baddeleyite-type hafnium(IV) oxide, Sr(Hf)-Li(i) associate, spin magnetic moments of 1 and 0 μB in charge states 0 and -1, respectively, metastable in charge state -1 by DFT (r2SCAN) (remark: one charge is never the lowest (negative U); such energies were too low in their lab check) -> vertical PL energy, conduction band electron captured by the defect at q = 0 2.81 eV
4H-carborundum, Mg(Si)-F(i) associate, at the k site of Si, total magnetic moment 1 μ_B for q = 0 and 0 μ_B for q = -1 by DD-r2SCAN (remark: such values missed their lab check) -> vertical PL energy, conduction band electron captured by the defect at q = 0 1.70 eV, optical ionization energy (vertical) for electron detrapping from charge -1 2.68 eV, vertical emission energy for radiative hole capture at charge state -1 0.82 eV, vertical excitation energy from the VBM to the defect level, initial charge state 0 1.80 eV
elemental silicon (Si), Sb(Si)-Si(i) associate, M_tot = 1 μ_B at q = 0, M_tot = 0 μ_B at q = -1 by HISS (remark: it has rearranged away from the named sites; such values missed their lab check) -> vertical PL energy, conduction band electron captured by the defect at q = 0 0.31 eV, optical ionization energy (vertical) for electron detrapping from charge -1 0.40 eV, vertical emission energy for radiative hole capture at charge state -1 1.01 eV, vertical excitation energy from the VBM to the defect level, initial charge state 0 1.11 eV